DFT results

Calculations on RhCo4 [I4/m, #87] with PBEsol+SOC yield a calculated band gap of 0.00 eV.

Calculations on BaAu2P4 [Fddd, #70] with r2SCAN+rVV10 yield a calculated band gap of 0.46 eV.